Calculated properties

BaMgSO in Cmcm by CHGNet 0.3.0 (machine-learned potential) => volume 21.0 Å³ per atom
Sr2Mg2Zn2Si3Ge in #5 by rev-vdW-DF2 (remark: doubtful: it includes the strain energy of another functional's geometry) => formation energy -0.37 eV per atom
Ba2Y2O5 in Ima2 by HSE06 => calculated band gap 4.16 eV
Mg3Hf2ZrIr3Al3 in #44 by PBEsol => volume 16.2 Å³ per atom
Al3InPAsSb2 in #8 by MACE-MPA-0 (machine-learned potential) => volume 26.9 Å³ per atom
Al4N2AsSb in #25 by r2SCAN => formation energy -0.54 eV per atom
SiGe9 in I-4m2, -0.8% uniaxial strain along [110] by HSE06 (remark: without LO-TO splitting) => highest zone-center phonon frequency 405 cm⁻¹
TiTaMo2Ge2 in P4mm by PBEsol => volume 15.8 Å³ per atom